First-principles data

Crystal & Symmetry & Theory & Ru–Ga nearest-neighbor distance [Å] & Pt–Ga nearest-neighbor distance [Å] \\
\hline
orthorhombic Ru-Pt-Ga compound Ru$_{5}$PtGa$_{6}$ & Immm, No. 71 & r²SCAN & 2.56 & 2.65 \\